Computed values

The 24 Zn atoms in amorphous indium gallium zinc oxide with an atomic ratio of In:Ga:Zn = 1:3:2 (pristine, quenched model 6) was studied in r2SCAN with semicore states (remark: such values missed their lab check; a learned potential made the glass), where its mean size of the quadrupole coupling C_Q of ⁶⁷Zn (over all) equals 22.9 MHz, its mean size of the quadrupole coupling C_Q of ⁶⁷Zn (over the 15 bonded to 4 O) equals 24.4 MHz and its mean size of the quadrupole coupling C_Q of ⁶⁷Zn (over the 9 bonded to 5 O) equals 20.4 MHz. NO adsorbed on PF3-precovered Mo(110) with 3.6 PF3 per nm² (1.12 nm² surface supercell) was studied in r2SCAN+rVV10//rev-vdW-DF2 (remark: the same calculation in rev-vdW-DF2 missed its lab check on clean surfaces), where its adsorption energy (negative if bound) equals -3.83 eV and its change in adsorption energy from the clean surface (positive if weaker) equals 0.14 eV. Within PBEsol ΔSCF on r2SCAN+rVV10 geometries, an O atom (in ClMoO2; bonded to Mo) of reacted MoO2Cl2 (split into ClMoO2 (on O and Y) and Cl (on Y)) on hydroxylated cubic bixbyite Y2O3(111) (3.1 bridging OH/nm²) (adsorbed at a surface density of 0.52 × 10¹⁴ per cm²) (remark: not checked against measurements; other products may be lower) is found to have a core-level O 1s binding-energy shift (relative to O bonded to Mo in gaseous MoO2Cl2) of -3.71 eV. atomic C adlayer on Al-terminated Ni2Al3(10-11) (1.21 nm² surface supercell) was studied in rev-vdW-DF2 (remark: lies above a mixture of thinner and denser layers in rev-vdW-DF2), where its work function (5.0 per nm²) equals 4.91 eV and its mean Bader charge per adsorbate (5.0 per nm²) equals -2.73 e.